{"compound": "wurtzite ZnO", "space_group": "P63mc", "system": "Er on Zn's site, charge +1, no free-carrier scattering, 1e20 defects/cm³, averaged over directions", "method": "PBEsol (partly with r2SCAN force constants) + T-matrix and Boltzmann transport", "remark": "the same calculation in r2SCAN missed its lab check on dopants that give free carriers; the defect's scattering is probably a little low", "lattice contribution to the thermal conductivity at 200 K [W/m·K]": 36.4, "lattice contribution to the thermal conductivity at 400 K [W/m·K]": 20.2, "lattice contribution to the thermal conductivity at 600 K [W/m·K]": 13.6}
{"compound": "Ta,N-codoped monoclinic HfO2 (P21/c) with Ta on 6.25% of cation sites and N on 3.12% of anion sites", "system": "0 GPa, Hf30Ta2O62N2 quasirandom supercell, single configuration", "method": "PBEsol", "remark": "not checked against measurements", "direction-averaged optical permittivity": 5.14}
{"compound": "reaction 3 Pt(MeCp)(CH3)3(g) + 1/2 Si2Cl6(g) → Pt3Si(s) + 3 cyclo[C(CH2)CHCHCHCH](g) + 9/4 C2H4(g) + 9/2 CH4(g) + 3 HCl(g)", "method": "ωB97M(2) with measured sublimation enthalpies and rev-vdW-DF2's formation energy of the solid", "remark": "the same calculation in ωB97M-V missed its lab check", "298 K reaction enthalpy [eV]": -0.56}
{"compound": "an isolated pair of neutral Nb and Te atoms", "system": "lowest electronic state found, classical scattering by the repulsive part of the potential, by centre-of-mass energy", "method": "scalar-relativistic r2SCAN", "remark": "not checked against measurements", "transport cross section at 100 eV [Å²]": 5.60, "transport cross section at 300 eV [Å²]": 3.48, "transport cross section at 1000 eV [Å²]": 1.90, "transport cross section at 3000 eV [Å²]": 1.03}
{"compound": "amorphous In-Ga-Zn oxide (In:Ga:Zn = 3:1:2)", "system": "Zn atom (bonded to 5 O; to 4 O without the defect; 3.53 Å from the defect) at interstitial H (charge -1; as a hydroxyl; nearest metals In at 2.4 Å, In at 2.5 Å, Ga at 2.6 Å, Zn at 2.7 Å and Zn at 2.8 Å)", "method": "LAK on r2SCAN geometries", "remark": "such values missed their lab check; a learned potential made the glass; metals trap two of the electrons, and in HSE06 such forms are almost never as stable as charge +1", "electric quadrupole interaction constant C_Q(⁶⁷Zn) [MHz]": 9.5}
{"compound": "B atom occupying an Ti site in amorphous TiN", "system": "sample mean, one value per site", "method": "r²SCAN", "remark": "a learned potential made the glass", "Bader charge of B [e]": 1.92, "VB(B) [Å3]": 3.2, "B magnetic moment [Bohr magnetons]": 0.0, "nearest-neighbour distance from B [angstrom]": 1.48}
{"compound": "interstitial B atom at the TiN(111)/Al3Sc(111) coincidence interface with Ti termination on the TiN side", "system": "interfacial solute density of one atom per 0.87 nm², 1:4 surface cells in coincidence at 0°, TiN side strained by -3.4% and -3.4%", "method": "r²SCAN", "remark": "this method missed its lab check; an idealized interface, with no sites tried inside the TiN; the conductor would break within itself first", "effect of solute on work of separation, per solute atom, Rice-Wang (positive = cohesion-enhancing, negative = embrittling), Al3Sc-side fracture surface carrying the solute [eV]": -0.57, "ΔW_sep (solute on the Al3Sc fracture surface) [J/m²]": -0.11}
{"compound": "amorphous SiO2 film surface with an areal OH density of 4.1/nm²", "system": "reaction C2H2N3* + H2 → triazole + H* at a full inhibitor layer of 1,2,4-triazole (bound by triazole + OH* → C2H2N3* + H2O; 3.4 per nm²), 1.45 nm² periodic slab, gas held at 10 Pa", "method": "transition-state theory on optB88-vdW//r2SCAN+rVV10", "remark": "r2SCAN+rVV10 missed its lab check on layers' densities and losses; one patch of a glass that a learned potential made; the slab has a lower form", "Arrhenius activation energy at 250 °C, relative to the adsorbed state [eV]": 1.44, "log10 of the first-order rate constant for reaction of the adsorbed species, in s⁻¹, at 250 °C": -3.3, "log10 of the backward rate constant (s⁻¹) at 250 °C": 0.0, "Arrhenius activation energy for product desorption into the gas phase at 250 °C [eV]": 0.71, "base-10 logarithm of the product desorption rate constant in s⁻¹ at 250 °C": 9.5, "log10 of the reactive sticking probability at 250 °C": -16.0}
{"compound": "Mo", "system": "vacancy-mediated Cr diffusion on the Mo sublattice, path: the lowest for long-range travel", "method": "r²SCAN", "remark": "a rival form or path lies close; the same calculation in PBEsol missed its lab check", "ΔVm (> 0 if the migration barrier rises under compression) [Å3]": 0.6, "biaxial strain sensitivity of the activation energy for migration, (110) plane, tension positive, signed minimum over orientations [meV/%]": -57, "maximum ∂Em/∂ε_biax over orientations, (110) plane, tensile strain positive [meV/%]": 34, "minimum strain derivative of the migration barrier over orientations, uniaxial stress along [100] (tensile strain positive) [meV/%]": -9, "maximum strain derivative of the migration barrier over orientations, uniaxial stress along [100] (tensile strain positive) [meV/%]": -3}
{"compound": "bare Al(111)", "system": "surface Al atom (bonded to 9 Al, and to C of the adsorbate; 0.1 Å above the adsorbate-free surface's top heavy atom; one of 3 alike) beside reacted CF2 (split into CF (on Al) and F (on Al)), coverage 0.91 per nm²", "method": "RPBE ΔSCF on r2SCAN+rVV10 geometries", "remark": "its lab check passed, but had no case like this; other products may be lower", "Al 2p3/2 core-level binding energy relative to EF (calibrated against one experimental peak) [eV]": 72.55, "Al 2p3/2 CLS relative to the substrate component [eV]": -0.09}
{"compound": "amorphous hydrogenated silicon nitride (SiN:H) with 20 atomic percent hydrogen (simulation cell Si44N62H26)", "system": "reaction Si-H + NH3 → Si-NH2 + H2 of one molecule with one Si-H bond, average of 3 typical bonds", "method": "r2SCAN+rVV10", "remark": "barely checked against measurements; the glass is a bond-switching model; probably about 0.2 eV too low, to judge by coupled cluster on molecules", "reaction barrier measured from the molecule's most stable state beside the bond [eV]": 2.21}
{"compound": "Si(100)-(2×1):F with one F on each dimer atom", "system": "etch step (*Si)2(*SiF)GeF + HF(g) → (*Si)(*SiF)GeF2 + *SiH (HF breaking the Ge-Si back bond; Ge in place of the reacting Si atom), 1.18 nm² surface cell", "method": "rev-vdW-DF2//r2SCAN+rVV10", "remark": "r2SCAN+rVV10 missed its lab check on barriers", "energy barrier from the adsorbed state [eV]": 1.76, "transition state energy with respect to the separated reactants [eV]": 1.26, "reverse reaction barrier [eV]": 1.15}
{"compound": "Al(CH3)Cl2···Al(CH3)2Cl product complex formed by gas-phase ligand exchange between AlCl3 and Al(CH3)3", "system": "multiplicity: singlet", "method": "PW6B95-D3(BJ)//ωB97X-D3(BJ)", "remark": "not checked against measurements", "relative enthalpy ΔH at 298 K (isolated reactants taken as zero) [kJ/mol]": -168.8}
{"compound": "BPSG with an atomic ratio B:P:Si = 3:2:14 (modeled as Si28B6P4O75)", "system": "one Kr atom, site of lowest insertion energy in one supercell, nearest atom of the unperturbed glass 2.98 Å from its center, tightest contact Kr–O 3.12 Å, thermal motion neglected", "method": "r2SCAN+rVV10", "remark": "the glass is a bond-switching model", "Bader charge on Kr [e]": 0.02, "maximum atomic displacement of the glass [angstrom]": 0.15, "deformation energy of the glass [eV]": 0.02}
{"compound": "bare NiSi(010), in the setting Pnma, whose b is the shortest axis", "system": "surface Ni atom (bonded to 4 Si, and to Cl of the adsorbate; 0.1 Å above the adsorbate-free surface's top heavy atom) beside intact adsorbed Si2Cl6, coverage 0.89 per nm²", "method": "RPBE ΔSCF on r2SCAN+rVV10 geometries", "remark": "its lab check passed, but had no case like this; the thin slab distorts; the surface is metastable, as it has a lower form; at best metastable, as a reacted form is lower", "Ni 2p3/2 CLS relative to the substrate component [eV]": -0.85}
{"compound": "amorphous In-Ga-Zn-O (In:Ga:Zn = 2:1:1)", "system": "O atom (bonded to 2 In, 1 Ga and 1 Zn at 1.94 to 2.22 Å), pristine, quenched model 1", "method": "HSE06 on r2SCAN geometries", "remark": "such values missed their lab check; a learned potential made the glass; the sign means little, as η is near 1", "¹⁷O QCC (C_Q) [MHz]": 2.35}
{"compound": "CH3CH2CH2* → CH3CH2CH* + H* on the Si-terminated NiSi2(111) surface", "method": "harmonic transition-state theory on optB88-vdW//rev-vdW-DF2", "remark": "the same calculation in rev-vdW-DF2 missed its lab check on barriers", "base-10 logarithm of the forward reaction rate constant in s⁻¹ at 200 °C": -5.4, "base-10 logarithm of the forward reaction rate constant in s⁻¹ at 300 °C": -2.3, "base-10 logarithm of the forward reaction rate constant in s⁻¹ at 400 °C": -0.1, "log10 of the reverse reaction rate per site in s⁻¹ at unit coverages and 300 °C": 6.0}
{"compound": "F at the coincidence interface of Ir(111) with N-terminated TiN(111)", "system": "one solute atom per 1.02 nm², matched at 16:13 surface cells, rotated by 13.9°, TiN strained by 0.8% and 0.8%", "method": "r²SCAN", "remark": "not checked against measurements; an idealized interface, with no sites tried inside the TiN", "surface segregation energy E_seg^surf relative to substitution in bulk Ir, solute on the Ir fracture surface (negative if bound) [eV]": -4.40}
{"compound": "Al(CH3CH(CH2)CH3)2(CH2CHCH2) adsorbed on Al/Ni-terminated NiAl(110)", "method": "detailed balance with unit sticking on optB88-vdW//rev-vdW-DF2", "remark": "the same calculation in rev-vdW-DF2 missed its lab check on binding energies; some starts fell apart, so it may be short-lived", "log10 of the rate constant for desorption in s⁻¹ at 200 °C": 2.9, "log10 of the rate constant for desorption in s⁻¹ at 300 °C": 5.7, "log10 of the rate constant for desorption in s⁻¹ at 400 °C": 7.6}
{"compound": "In_ad on free-standing ML 2H-MoTe2", "method": "r2SCAN+rVV10", "most stable charge state for EF at midgap [e]": 1}
{"compound": "4H-SiC", "space_group": "P63mc", "system": "Ge-for-Si substitution next to an interstitial H atom, 4H polytype, charge 0, spin 1/2, on the quasi-cubic site of Si, about Cs symmetry, nucleus: Ge with 4 C at 1.95 to 1.96 Å, part of the defect, 2.5 Å from the atom with the most spin", "method": "DD-PBE0 on HSE06 geometries", "remark": "this charge is never the stable one", "nuclear quadrupole coupling constant CQ of ⁷³Ge [MHz]": -1.94, "site spin magnetisation (Voronoi-cell integration) [electrons]": 0.004}
{"compound": "reaction NbH2Cp2* → NbH2(Cp)* + (Cp)* on Si-terminated NbSi2(10-12)", "method": "optB88-vdW//rev-vdW-DF2", "remark": "the same calculation in rev-vdW-DF2 missed its lab check; a much lower path may exist; the saddle is mainly another motion than the bond's breaking", "reaction barrier measured from the adsorbed reactant [eV]": 1.93}
{"compound": "rutile TiO2 with 2 In for Ti and 1 O vacancy in 12 formula units", "system": "lowest arrangement found, stress-free, space group Pm, the ideal rutile cell's axes a ≤ b, single domain at 0 K and fixed strain", "method": "r2SCAN+rVV10 with PBEsol's Born charges and ε∞", "remark": "this method missed its lab check; the rutile cell can't hold a distortion that may lower it; the cell is polar, so this may be a frozen ferroelectric's response; undoped rutile TiO2 comes out much too soft", "minimum principal static relative permittivity": 25.4, "intermediate principal static dielectric constant": 69.6, "largest principal component of the total (electronic + ionic) static dielectric tensor": 76.0}
{"compound": "Rh", "space_group": "Fm-3m", "system": "B step (close-packed, with a triangular microfacet) on the (111) surface, no reconstruction, monolayer-high, from the (331) vicinal surface with 5.4 Å wide terraces", "method": "RPBE on rescaled PBEsol geometries", "remark": "such dipoles came out smaller than the few measured ones", "step dipole per period along the edge (positive values lower the work function) [D]": 0.164}